Calculated properties

VSSe, sheet by WC → magnetic moment 0.30 μB per atom